B2GP-PLYP-D3(BJ)//ωB97X-D3(BJ) predicts that the gas-phase dissociation ReO2(OMe) → ReO(OMe) + O (remark: not checked against measurements) has a dissociation energy at 0 K of 7.17 eV.
transition-state theory on rev-vdW-DF2//r2SCAN+rVV10 predicts that the reaction O-H* + MoCl5 → O-MoCl4* + HCl at a full inhibitor layer of butylphosphonic acid (bound by BuPO3H2 + OH* → PC4H10O3* + H2O; 3.3 per nm²) on amorphous HfO₂ surface with an OH density of 6.7 nm⁻² (1.19 nm² cell, gas at 10 Pa) (remark: not checked against measurements; a higher saddle may lie on the way; an unconfirmed saddle; one patch of a glass that a learned potential made; with estimated vibrations) has an Arrhenius activation energy of the surface reaction starting from the adsorbed state at 400 °C of 0.94 eV, a log10(k/s⁻¹) from the adsorbed state at 400 °C of 4.8, a log10 of the back-reaction rate constant in s⁻¹ at 400 °C of 9.3 and a log10 of the reactive sticking coefficient at 400 °C of -8.9.